Relaxed structures from a DFT study of the reaction Al(CH3)3(g) → Al(CH3)2* + CH3* (dissociative adsorption; Al(CH3)2 goes to the Si rest atom and CH3 to the Si adatom) at an adatom and the nearest rest atom (bare Si and bare Si) on clean Si(111)-2×2 with adatoms

They can include metastable forms and reference structures, such as a clean host or a free molecule. Learned potentials proposed many of the starting structures, and made any amorphous part.

A slab (AlC3H21Si99), relaxed in r2SCAN+rVV10 with the first 36 atoms held:
124
Lattice="13.3149 0 0 6.6575 11.5311 0 0 0 30" pbc="T T F"
H 0 0 6
H 6.657 0 6
H 3.329 1.922 6
H 9.986 1.922 6
H 6.658 3.844 6
H 13.315 3.844 6
H 3.329 5.766 6
H 9.986 5.766 6
H 6.657 7.687 6
H 13.315 7.687 6
H 9.986 9.609 6
H 16.644 9.609 6
Si 0 0 7.49
Si 6.657 0 7.49
Si 3.329 1.922 7.49
Si 9.986 1.922 7.49
Si 6.658 3.844 7.49
Si 13.315 3.844 7.49
Si 3.329 5.766 7.49
Si 9.986 5.766 7.49
Si 6.657 7.687 7.49
Si 13.315 7.687 7.49
Si 9.986 9.609 7.49
Si 16.644 9.609 7.49
Si 2.219 0 8.275
Si 8.877 0 8.275
Si 5.548 1.922 8.275
Si 12.205 1.922 8.275
Si 2.219 3.844 8.275
Si 8.877 3.844 8.275
Si 5.548 5.766 8.275
Si 12.205 5.766 8.275
Si 8.877 7.687 8.275
Si 15.534 7.687 8.275
Si 5.548 9.609 8.275
Si 12.205 9.609 8.275
Si 2.215 0.006 10.637
Si 5.548 1.922 10.589
Si 12.211 1.922 10.636
Si 2.215 3.838 10.637
Si 8.874 3.851 10.637
Si 5.555 5.766 10.637
Si 12.205 5.765 10.588
Si 8.874 7.683 10.636
Si 15.531 7.692 10.636
Si 5.548 9.609 10.588
Si 12.213 9.609 10.637
Si 15.531 11.524 10.637
Si 4.45 0.02 11.394
Si 7.744 1.922 11.394
Si 4.45 3.823 11.394
Si 11.108 3.865 11.396
Si 14.4 5.766 11.396
Si 4.451 7.709 11.395
Si 11.108 7.666 11.395
Si 7.743 9.609 11.395
Si 17.766 11.51 11.395
Si 14.422 1.922 11.458
Si 7.768 5.768 11.458
Si 14.426 9.607 11.458
Si 4.474 0.063 13.746
Si 7.695 1.922 13.746
Si 4.475 3.781 13.746
Si 11.134 3.91 13.749
Si 14.347 5.766 13.749
Si 11.135 7.62 13.748
Si 4.476 7.755 13.749
Si 7.69 9.61 13.748
Si 17.792 11.464 13.748
Si 14.417 1.923 13.833
Si 7.771 5.772 13.833
Si 14.428 9.604 13.833
Si 9.989 1.921 14.178
Si 16.642 5.768 14.178
Si 9.985 9.606 14.178
Si 3.315 1.922 14.642
Si 6.664 3.856 14.643
Si 13.321 11.52 14.642
Si 0.003 0.006 14.661
Si 13.318 3.839 14.662
Si 9.98 5.765 14.661
Si 6.66 7.683 14.661
Si 13.318 7.693 14.661
Si 16.638 9.61 14.661
Si 9.992 1.929 16.451
Si 16.636 5.778 16.45
Si 9.981 9.609 16.451
Si 6.61 0.083 17.037
Si 3.421 1.925 17.037
Si 6.608 3.765 17.037
Si 13.236 3.977 17.067
Si 10.138 5.771 17.066
Si 13.239 7.558 17.066
Si 6.583 7.823 17.065
Si 16.795 9.611 17.065
Si 19.892 11.403 17.065
Si 8.945 0.098 17.583
Si 12.098 1.924 17.581
Si 8.944 3.753 17.584
Si 15.582 3.954 17.583
Si 5.43 5.78 17.583
Si 15.586 7.599 17.581
Si 8.929 7.782 17.58
Si 12.087 9.6 17.584
Si 8.923 11.428 17.584
Si 5.547 1.923 18.015
Si 12.205 5.768 18.191
Si 18.862 9.611 18.191
Si 9.987 1.924 18.861
Si 16.643 5.769 18.861
Si 9.984 9.61 18.862
H 7.541 0.224 20.629
H 3.08 1.037 20.633
Al 5.545 1.921 20.63
H 3.078 2.799 20.623
H 7.534 3.627 20.629
H 6.002 4.499 20.641
H 12.671 10.877 20.641
C 6.52 0.237 21.028
C 3.598 1.921 21.023
C 6.513 3.61 21.027
H 6.612 0.092 22.111
H 3.425 1.927 22.106
H 6.602 3.752 22.111

A slab (AlC3H21Si99), relaxed in r2SCAN+rVV10 with the first 36 atoms held:
124
Lattice="13.3149 0 0 6.6575 11.5311 0 0 0 30" pbc="T T F"
H 0 0 6
H 6.657 0 6
H 3.329 1.922 6
H 9.986 1.922 6
H 6.658 3.844 6
H 13.315 3.844 6
H 3.329 5.766 6
H 9.986 5.766 6
H 6.657 7.687 6
H 13.315 7.687 6
H 9.986 9.609 6
H 16.644 9.609 6
Si 0 0 7.49
Si 6.657 0 7.49
Si 3.329 1.922 7.49
Si 9.986 1.922 7.49
Si 6.658 3.844 7.49
Si 13.315 3.844 7.49
Si 3.329 5.766 7.49
Si 9.986 5.766 7.49
Si 6.657 7.687 7.49
Si 13.315 7.687 7.49
Si 9.986 9.609 7.49
Si 16.644 9.609 7.49
Si 2.219 0 8.275
Si 8.877 0 8.275
Si 5.548 1.922 8.275
Si 12.205 1.922 8.275
Si 2.219 3.844 8.275
Si 8.877 3.844 8.275
Si 5.548 5.766 8.275
Si 12.205 5.766 8.275
Si 8.877 7.687 8.275
Si 15.534 7.687 8.275
Si 5.548 9.609 8.275
Si 12.205 9.609 8.275
Si 2.215 0.006 10.637
Si 5.548 1.922 10.589
Si 12.213 1.922 10.637
Si 2.215 3.838 10.638
Si 8.874 3.85 10.638
Si 5.555 5.766 10.638
Si 12.205 5.766 10.586
Si 8.873 7.681 10.637
Si 15.53 7.694 10.637
Si 5.548 9.609 10.586
Si 12.212 9.609 10.638
Si 15.531 11.525 10.638
Si 4.45 0.021 11.395
Si 7.743 1.922 11.395
Si 4.45 3.823 11.395
Si 11.109 3.866 11.394
Si 14.399 5.766 11.393
Si 4.451 7.71 11.393
Si 11.108 7.665 11.393
Si 7.742 9.609 11.393
Si 17.766 11.509 11.393
Si 1.11 1.922 11.461
Si 7.767 5.765 11.461
Si 14.425 9.609 11.461
Si 4.473 0.06 13.748
Si 7.697 1.922 13.748
Si 4.473 3.783 13.748
Si 11.135 3.911 13.745
Si 14.346 5.767 13.745
Si 11.134 7.619 13.745
Si 17.791 7.756 13.744
Si 7.689 9.609 13.744
Si 17.793 11.463 13.744
Si 14.42 1.922 13.838
Si 7.769 5.769 13.839
Si 14.426 9.606 13.838
Si 9.994 1.921 14.175
Si 16.639 5.772 14.175
Si 9.982 9.602 14.175
Si 3.32 1.922 14.649
Si 6.661 3.851 14.649
Si 13.318 11.524 14.649
Si 0.003 0.004 14.659
Si 13.318 3.84 14.66
Si 9.981 5.765 14.66
Si 6.659 7.683 14.658
Si 13.317 7.693 14.66
Si 16.639 9.61 14.659
Si 9.989 1.929 16.444
Si 16.638 5.773 16.444
Si 9.983 9.611 16.445
Si 6.61 0.083 17.049
Si 3.421 1.925 17.049
Si 6.608 3.765 17.049
Si 13.237 3.976 17.064
Si 10.138 5.77 17.064
Si 13.239 7.558 17.064
Si 6.582 7.822 17.061
Si 16.796 9.611 17.062
Si 19.892 11.402 17.062
Si 8.951 0.102 17.58
Si 12.097 1.924 17.577
Si 8.949 3.747 17.584
Si 15.584 3.96 17.583
Si 5.423 5.782 17.58
Si 15.587 7.598 17.577
Si 8.929 7.783 17.576
Si 12.081 9.598 17.584
Si 8.924 11.421 17.582
Si 5.547 1.923 18.043
Si 12.205 5.767 18.19
Si 18.862 9.611 18.191
Si 9.984 1.921 18.866
Si 3.331 5.768 18.866
Si 9.983 9.612 18.866
H 7.978 0.988 20.736
Al 5.549 1.925 20.656
H 5.152 4.499 20.736
H 3.515 0.298 20.765
H 8.009 2.767 20.787
H 3.594 3.64 20.779
H 11.693 10.907 20.781
C 4.54 0.281 21.147
C 7.48 1.876 21.139
C 4.629 3.625 21.137
H 4.474 0.191 22.237
H 7.597 1.842 22.228
H 4.594 3.743 22.226
